Simulation summary

* w-aluminum nitride, Li_{Al}, total magnetic moment 2 μB for q = 0 and 1 μB for q = -1: DD-r²SCAN (remark: such values missed their lab check) luminescence band width at 0 K for capture of an electron by the defect with charge 0 0.53 eV, emission FWHM at 0 K for hole capture in charge state -1 0.51 eV
* diamond cubic Si [Fd-3m], S on Si's site next to Te on Si's site, net spin 0 μB at charge +2 and 1 μB at charge +1: DD-r²SCAN (remark: such values missed their lab check) luminescence band width at 0 K for capture of an electron by the defect with charge +2 0.06 eV, emission FWHM at 0 K for hole capture in charge state +1 0.07 eV
* m-hafnium oxide, (H_{i} + Y_{Hf}) complex, total magnetic moment 0 μB for q = 0 and 1 μB for q = -1: HSE06 (remark: one charge is never the lowest (negative U); the host also self-traps holes; such values missed their lab check) emission FWHM at 0 K for hole capture in charge state -1 0.54 eV
* HfZrO4 [Pc], W on Hf's site next to interstitial H, net spin 2 μB at charge +1 and 1 μB at charge 0, in a metastable form at charge +1: DD-r²SCAN (remark: a lower electronic state was found; one vibration describes it poorly; the host also self-traps holes; such values missed their lab check) emission FWHM at 0 K for hole capture in charge state 0 0.57 eV
* 4H-SiC [P63mc], P on C's site next to a vacancy of C, on the hexagonal site of C and the quasi-cubic site of C, net spin 0 μB at charge +1 and 1 μB at charge 0: DD-r²SCAN (remark: one charge is never the lowest (negative U); such values missed their lab check) luminescence band width at 0 K for capture of an electron by the defect with charge +1 0.35 eV, emission FWHM at 0 K for hole capture in charge state 0 0.40 eV
* α-alumina [No. 167], Pt_{Al}, total magnetic moment 1 μB for q = -2 and 0 μB for q = -3: HSE06 (remark: one charge is never the lowest (negative U); such values missed their lab check) emission FWHM at 0 K for hole capture in charge state -3 0.61 eV
* β-Ga2O3 [C2/m], Re on Ga's site, on the Ga site with 6 O neighbours at a mean 2.00 Å, net spin 1 μB at charge +3 and 2 μB at charge +2: r2SCAN (remark: such values missed their lab check) luminescence band width at 0 K for capture of an electron by the defect with charge +3 0.49 eV
* rutile (titanium dioxide), Cu_{Ti}, total magnetic moment 1 μB for q = -2 and 0 μB for q = -3: r2SCAN (remark: depends on the cell's size; the host also self-traps holes; such values missed their lab check) emission FWHM at 0 K for hole capture in charge state -3 0.45 eV
* monoclinic zirconia [No. 14], Pt_{Zr}, total magnetic moment 0 μB for q = 0 and 1 μB for q = -1: DD-r²SCAN (remark: one charge is never the lowest (negative U); the host also self-traps holes; such values missed their lab check) emission FWHM at 0 K for hole capture in charge state -1 0.64 eV
* rutile tin dioxide, Cr_{Sn}, total magnetic moment 2 μB for q = 0 and 3 μB for q = -1: HSE06 (remark: such values missed their lab check) emission FWHM at 0 K for hole capture in charge state -1 0.56 eV
* tetragonal strontium titanate [No. 140], Hg_{Ti}, M_tot = 0 μ_B at q = 0, M_tot = 1 μ_B at q = -1, metastable state at q = 0: HSE06 (remark: one charge is never the lowest (negative U); depends on the cell's size; may include a distortion of the host itself; such values missed their lab check) luminescence band width at 0 K for capture of an electron by the defect with charge 0 0.61 eV
* C (carbon) [No. 227], (H_{i} + As_{C}) complex, M_tot = 1 μ_B at q = +1, M_tot = 0 μ_B at q = 0, metastable state at q = 0: r2SCAN (remark: the pair isn't bound at some charges; such values missed their lab check) luminescence band width at 0 K for capture of an electron by the defect with charge +1 0.34 eV, emission FWHM at 0 K for hole capture in charge state 0 0.29 eV